formula, symmetry, theory, "electrons per atom (filled shells, Fe 3d)", "band centre from the Fermi level (filled shells, Fe 3d) [eV]", "electrons per atom (filled shells, Co 3d)", "band centre from the Fermi level (filled shells, Co 3d) [eV]", "electrons per atom (filled shells, Au 5d)", "band centre from the Fermi level (filled shells, Au 5d) [eV]"
Fe2CoAuN, P4/mmm, DFT (r2SCAN), 6.6, -3.28, 7.7, -2.49, 9.7, -5.33